DFT results

[rev-vdW-DF2] trigonal SnZrVS6 (P3m1): maximum local spin moment = 1.141 μ_B
[DFT-HSE06] rhombohedral MnZr3O8 (R-3m), at the lattice parameters of MnRh3O8: maximum local spin moment = 2.929 μ_B, median optical transition energy E_med = 9.400 eV
[r2SCAN-L] BaFeRhO6 (P312), at 1.5 GPa (remark: doubtful): maximum local spin moment = 2.040 μ_B
[LDA+U] rhombohedral LaCuF6 (R-3): maximum local spin moment = 1.171 μ_B
[DFT-HSE06] InFeGaF6 (C2), spins up-up-down-down: maximum local spin moment = 3.493 μ_B, energy referenced to the calculation started from parallel spins = -0.143 meV per Fe atom
[DFT-PBEsol] Li3PuO4 (I4/mmm): maximum local spin moment = 3.249 μ_B
[PBEsol+SOC] YMn3Al3GaO12 (R-3), spins parallel: maximum local spin moment = 3.640 μ_B, maximum on-site orbital magnetic moment (absolute value) = 0.010 μ_B
[DFT-HSE06] H2CoO2, 2D form, moments aligned in the same direction: maximum local spin moment = 2.715 μ_B